Calculated properties

BiMg3Rh4 [R-3m, #166] by r²SCAN => CIELAB lightness L* 79, redness (a*) -3, b* 3, chroma (C*_ab) 4
Ga2La5Ru3 [I213, #199] by r²SCAN => CIELAB lightness L* 80, redness (a*) -2, b* 1, chroma (C*_ab) 2
MoNb3Ru [Cmcm, #63] by r²SCAN => CIELAB lightness L* 84, redness (a*) -1, b* 0.00, chroma (C*_ab) 1
FePdPtV [I-4m2, #119] by r²SCAN => CIELAB lightness L* 82, redness (a*) 1, b* 2, chroma (C*_ab) 2
Ag2Ca5Pd2 [Cmce, #64] by r²SCAN => CIELAB lightness L* 80, redness (a*) 0.00, b* 5, chroma (C*_ab) 5
BaCu2Ga3 [Cmcm] by r²SCAN => CIELAB lightness L* 81, redness (a*) 0.00, b* 1, chroma (C*_ab) 1
RhPd2Pt6 [C2/m] by r²SCAN => CIELAB lightness L* 91, redness (a*) 1, b* 3, chroma (C*_ab) 3
Ca2Ge3Pt4Sc [P-4m2, #115] by r²SCAN => CIELAB lightness L* 72, redness (a*) -6, b* 3, chroma (C*_ab) 6
CaCoRhSi2 [I-4m2, #119] by r²SCAN => CIELAB lightness L* 73, redness (a*) -1, b* 4, chroma (C*_ab) 4
ordered Ba0.5Sr0.5In3 [Pmm2, #25] by r²SCAN => CIELAB lightness L* 83, redness (a*) 0.00, b* -1, chroma (C*_ab) 1
AgGe2Y [P21/m, #11] by r²SCAN => CIELAB lightness L* 79, redness (a*) -2, b* 0.00, chroma (C*_ab) 2
V4MnRu [P4/mmm] by r²SCAN => CIELAB lightness L* 81, redness (a*) 0.00, b* 1, chroma (C*_ab) 1